Computed values

- W$_{5}$SiB$_{2}$ (space group I4/mcm): r²SCAN atomic volume 12.6 Å³/atom
- AuZn$_{5}$ (space group P$\bar{6}$2m): r²SCAN elastic stiffness constant C$_{11}$ 185 GPa, elastic stiffness constant C$_{12}$ 63.5 GPa, elastic stiffness constant C$_{13}$ 83.9 GPa, elastic stiffness constant C$_{33}$ 172 GPa, elastic stiffness constant C$_{44}$ 57.1 GPa
- Ti$_{4}$BN$_{2}$ (space group Cmcm): r²SCAN CIELAB lightness L* 74, CIELAB a* 3, CIELAB yellow-blue coordinate b* 0.00, C* value in CIELAB color space 4
- Y$_{6}$InGe$_{2}$Se$_{3}$ (space group C2/m): r²SCAN+rVV10 atomic volume 25.3 Å³/atom
- KZnAuSe2 (space group Cmme): r²SCAN+rVV10 electron effective mass along the b axis 0.25 mₑ, electron effective mass along the a axis 0.42 mₑ, electron effective mass m$_{e}$* along the c direction 0.69 mₑ
- NiAu$_{4}$Zn$_{5}$ (space group P4/mmm): r²SCAN Im ε$_{inter}$ at ħω = 3 eV 10, Im ε$_{inter}$ at ħω = 5 eV 4.8
- AgSbTe (space group C2/m): r²SCAN+rVV10 elastic stiffness constant C$_{46}$ -9.8 GPa
- Sr$_{4}$AsS$_{2}$Cl (space group I4/mmm): r²SCAN+rVV10 Bader volume averaged over Sr sites 19.5 Å^3, Bader volume averaged over As sites 43.5 Å^3, Bader volume averaged over S sites 37.4 Å^3, Bader volume averaged over Cl sites 32.0 Å^3